Computed values

Formula, Space group, System, Functional, Computed widest gap near the Fermi level [eV], Computed gap between filled and empty levels [eV]
CdInGaO4, Cm, "neutral V_O (next to 1 Cd, 1 Ga and 2 In), periodic cell with 28 atoms", HSE06, 1.532, 1.532